1. SnS2, sheet: HSEsol E_vac − E_CBM 5.05 eV
2. SnGe3S2Se2 (Pm, monoclinic): GW (G0W0@PBE) computed band gap 1.05 eV
3. Ga3AlN2SbP (Cm, monoclinic), superlattice with 1/1 periodicity: MACE-MPA-0 (machine-learned potential) bulk modulus 47 GPa
4. In2TeSe, sheet, bilayer, 180° twist, Se on top of Te: PBE (remark: doubtful) E_vac − E_CBM 4.15 eV
5. HfZrV2Si2Ge2 (Pmm2, orthorhombic), superlattice with 2/2 periodicity: PBEsol electronic density of states near the Fermi level (within about 0.4 eV) 0.796 states/eV per atom
6. MgCdSeS (I212121, orthorhombic), superlattice with 1/1 periodicity: PBEsol ΔEf -0.95 eV per atom
7. B2TaNbO8 (I-4m2), 1 + 1 superlattice: RPBE (remark: doubtful: it includes the strain energy of another functional's geometry) ΔEf -2.42 eV per atom
8. BiSbTe3, sheet, parallel-stacked bilayer, Te on top of Te: PBE+D3(BJ) interlayer binding energy of the bilayer 0.237 J/m²
9. NaAgSe (P4/nmm, tetragonal): HSE06 computed band gap 1.01 eV
10. BaTaO3 (Pm-3m, cubic): LDA computed band gap 0.00 eV
11. TiPtSi2 (Pmn21, orthorhombic): LAK atomic volume 15.6 Å³ per atom
12. GaAlSe3 (Cc, monoclinic): LDA (remark: doubtful: it includes the strain energy of another functional's geometry) ΔEf -0.64 eV per atom
13. PdNiGeSi (Pm, monoclinic): PBE crystal density 7.665 g/cm3, average distance from each atom to its closest neighbor 2.380 Å, lattice parameter along the a axis 5.509 Å, b lattice parameter 3.451 Å, cell parameter along the c axis 6.057 Å, lattice angle β of the conventional cell 90.04 deg
14. Li2Al2P2IBr (P3m1, trigonal), superlattice with 1/1 periodicity: LAK electronic density of states near the Fermi level (within about 0.4 eV) 0.194 states/eV per atom
15. CoO2 (cobalt dioxide), sheet: LDA electronic density of states near the Fermi level (within about 0.2 eV) 0.841 states/eV per atom, degree of spin polarisation around EF -57.50 %, maximum site-projected spin moment 0.675 Bohr magnetons
16. TiMo2RuCN (Pmm2, orthorhombic), superlattice with 2/2 periodicity: PET-OMAD-S (machine-learned potential) ΔEf -0.39 eV per atom
17. InGaNAs (Pm), 1 + 1 superlattice: PBEsol electronic density of states near the Fermi level (within about 0.4 eV) 0.180 states/eV per atom
18. HfSe2, sheet, two layers, parallel, Se over a deeper Se: PBE0@PBE computed band gap 1.86 eV
19. Sn2TeS3 (C2, monoclinic): PBEsol computed band gap 1.22 eV
20. SiGeN2O (Cm, monoclinic), superlattice with 2/2 periodicity: PBE atomic volume 13.1 Å³ per atom
21. Sc2In2AlGaN6 (Cm), 2 + 2 superlattice: PBE crystal density 5.023 g/cm3, average distance from each atom to its closest neighbor 2.006 Å, lattice parameter along the a axis 5.944 Å, b lattice parameter 10.34 Å, cell parameter along the c axis 10.76 Å, lattice angle β of the conventional cell 90.17 deg
22. WS2, sheet, two layers, parallel, S over S: HSEsol E_vac − E_VBM 5.96 eV
23. CdHgZn2S2Se2 (P3m1, trigonal), superlattice with 2/2 periodicity: LDA CBM effective mass 0.06 m₀
24. Mn2AsP (P21/c, monoclinic), superlattice with 2/2 periodicity: WC net magnetic moment μ 0.69 μ_B/atom